Ta3Mo4 in R-3m by r2SCAN -> stiffness coefficient c11 382 GPa, stiffness coefficient c12 172 GPa, stiffness coefficient c13 190 GPa, stiffness coefficient c33 346 GPa, stiffness coefficient c44 128 GPa, stiffness coefficient c14 -23.9 GPa
double perovskite La2MgSnO6 by r2SCAN -> stiffness coefficient c44 95.9 GPa, stiffness coefficient c55 83.8 GPa, stiffness coefficient c66 71.9 GPa, stiffness coefficient c15 2.3 GPa, stiffness coefficient c25 0.8 GPa, stiffness coefficient c35 -1.7 GPa
ScPt2Ge in Cmcm by r2SCAN -> stiffness coefficient c11 212 GPa, stiffness coefficient c12 158 GPa, stiffness coefficient c13 127 GPa, stiffness coefficient c22 202 GPa, stiffness coefficient c23 110 GPa, stiffness coefficient c33 357 GPa
La4Bi2SbTe in P2/m by r²SCAN+rVV10 -> stiffness coefficient c44 48.4 GPa, stiffness coefficient c55 48.2 GPa, stiffness coefficient c66 33.7 GPa, stiffness coefficient c15 -21.0 GPa, stiffness coefficient c25 20.6 GPa, stiffness coefficient c35 -0.2 GPa
Sr8IrIn2 in C2/m by r2SCAN -> stiffness coefficient c44 12.4 GPa, stiffness coefficient c55 10.7 GPa, stiffness coefficient c66 14.9 GPa, stiffness coefficient c15 -5.1 GPa, stiffness coefficient c25 2.7 GPa, stiffness coefficient c35 -2.5 GPa
Ta5Rh in P4/mmm by r2SCAN -> stiffness coefficient c11 286 GPa, stiffness coefficient c12 215 GPa, stiffness coefficient c13 172 GPa, stiffness coefficient c33 300 GPa, stiffness coefficient c44 78.8 GPa, stiffness coefficient c66 80.1 GPa
Li2In2GeSe6 in Cc by r²SCAN+rVV10 -> stiffness coefficient c44 14.2 GPa, stiffness coefficient c55 17.6 GPa, stiffness coefficient c66 17.3 GPa, stiffness coefficient c15 -3.8 GPa, stiffness coefficient c25 -1.9 GPa, stiffness coefficient c35 -2.9 GPa
Li2NiW2O8 in P-1 by r²SCAN+U -> stiffness coefficient c44 69.9 GPa, stiffness coefficient c55 71.3 GPa, stiffness coefficient c66 62.9 GPa, stiffness coefficient c14 -4.8 GPa, stiffness coefficient c15 23.8 GPa, stiffness coefficient c16 7.8 GPa
HfNbNiSi2 in C2/m by r2SCAN -> stiffness coefficient c44 126 GPa, stiffness coefficient c55 113 GPa, stiffness coefficient c66 125 GPa, stiffness coefficient c15 2.3 GPa, stiffness coefficient c25 0.8 GPa, stiffness coefficient c35 -1.2 GPa
Y3Mg2Sb3O14 in R-3m by r2SCAN -> stiffness coefficient c11 306 GPa, stiffness coefficient c12 101 GPa, stiffness coefficient c13 110 GPa, stiffness coefficient c33 308 GPa, stiffness coefficient c44 110 GPa, stiffness coefficient c14 -6.8 GPa
tialite (Al2TiO5) by r2SCAN -> stiffness coefficient c44 108 GPa, stiffness coefficient c55 142 GPa, stiffness coefficient c66 77.3 GPa
LaMg4Ir in Pmma by r2SCAN -> stiffness coefficient c11 59.3 GPa, stiffness coefficient c12 49.2 GPa, stiffness coefficient c13 35.1 GPa, stiffness coefficient c22 79.6 GPa, stiffness coefficient c23 34.5 GPa, stiffness coefficient c33 91.5 GPa
Ca2Zn17 in R-3m by r2SCAN -> stiffness coefficient c11 144 GPa, stiffness coefficient c12 50.8 GPa, stiffness coefficient c13 41.9 GPa, stiffness coefficient c33 161 GPa, stiffness coefficient c44 43.0 GPa, stiffness coefficient c14 -2.3 GPa
Sc3GaO6 in R-3 by r2SCAN -> stiffness coefficient c11 323 GPa, stiffness coefficient c12 118 GPa, stiffness coefficient c13 141 GPa, stiffness coefficient c33 264 GPa, stiffness coefficient c44 83.7 GPa, stiffness coefficient c14 -8.6 GPa
SrCaCu4Ge2 in P-6m2 by r2SCAN -> stiffness coefficient c11 167 GPa, stiffness coefficient c12 59.0 GPa, stiffness coefficient c13 17.6 GPa, stiffness coefficient c33 98.7 GPa, stiffness coefficient c44 17.6 GPa
Y4InGe3 in Pmm2 by r2SCAN -> stiffness coefficient c11 143 GPa, stiffness coefficient c12 63.3 GPa, stiffness coefficient c13 27.4 GPa, stiffness coefficient c22 137 GPa, stiffness coefficient c23 38.4 GPa, stiffness coefficient c33 171 GPa
SrLa2Ni4Ga2 in C2/m by r2SCAN -> stiffness coefficient c44 34.8 GPa, stiffness coefficient c55 24.9 GPa, stiffness coefficient c66 14.3 GPa, stiffness coefficient c15 -8.0 GPa, stiffness coefficient c25 0.4 GPa, stiffness coefficient c35 14.0 GPa
SrCa7Mn5Ti3O23 in P1 by r²SCAN+U -> stiffness coefficient c24 -0.6 GPa, stiffness coefficient c25 -9.9 GPa, stiffness coefficient c26 2.4 GPa, stiffness coefficient c34 -0.7 GPa, stiffness coefficient c35 -3.4 GPa, stiffness coefficient c36 4.4 GPa
La2RhCu3 in Pmm2 by r2SCAN -> stiffness coefficient c11 93.7 GPa, stiffness coefficient c12 56.8 GPa, stiffness coefficient c13 57.4 GPa, stiffness coefficient c22 112 GPa, stiffness coefficient c23 93.3 GPa, stiffness coefficient c33 123 GPa
BaScO(AsO4) in C2/c by r2SCAN (remark: elastically unstable) -> stiffness coefficient c46 20.1 GPa
ScCuZn2 in F-43m by r2SCAN -> stiffness coefficient c11 133 GPa, stiffness coefficient c12 87.3 GPa, stiffness coefficient c44 65.3 GPa
K2Cu3Zn(PO4)3F in P21/m by r2SCAN -> stiffness coefficient c46 3.2 GPa
WO2Cl2 in Pmc21 by r²SCAN+rVV10 (remark: elastically unstable) -> stiffness coefficient c44 26.4 GPa, stiffness coefficient c55 -2.1 GPa, stiffness coefficient c66 -2.1 GPa
Y2Mn2Ga2C in C2/m by r2SCAN -> stiffness coefficient c46 1.3 GPa